Computed values

amorphous HfO2 surface with an OH density of 6.7 nm⁻², reaction [C2H2N3]* + HfCl4 → Cl* + [C2H2N3]HfCl3* at a full inhibitor layer of 1,2,4-triazole (bound by triazole + OH* → C2H2N3* + H2O; 4.2 per nm²), supercell area 1.19 nm², p_gas = 10 Pa | transition-state theory on r2SCAN+rVV10 (remark: not checked against measurements; from a constrained structure, not a true saddle; one patch of a glass that a learned potential made; with estimated vibrations) | Arrhenius E_a of the reaction from the adsorbed state at 250 °C 0.42 eV | log10 of the pre-exponential factor for the reaction from the adsorbed state in s⁻¹ at 250 °C 13.1 | log10 of the first-order rate constant for reaction of the adsorbed species, in s⁻¹, at 250 °C 9.0 | log10 of the reverse rate constant in s⁻¹ at 250 °C 8.7 | log10 of the forward rate per site in s⁻¹ at 250 °C, ignoring the reverse reaction 4.1
pristine (100) surface of TiN, reaction [C6H6N]* + InCp → C5H5* + [C6H6N]In (InCp = (cyclopentadienyl)indium) at a full inhibitor layer of aniline (bound by aniline → C6H6N* + ½ H2; 4.5 per nm²), supercell area 1.78 nm², p_gas = 10 Pa | transition-state theory on optB88-vdW//r2SCAN+rVV10 (remark: not checked against measurements; from a constrained structure, not a true saddle; its electronic state is in doubt; the final products' energy is unknown; with estimated vibrations) | log10 of the net rate per site in s⁻¹ at 150 °C, for this reaction in the absence of competing ones -45.7 | log10 of the net rate per site in s⁻¹ at 250 °C, for this reaction in the absence of competing ones -36.9 | log10 of the net rate per site in s⁻¹ at 350 °C, for this reaction in the absence of competing ones -30.9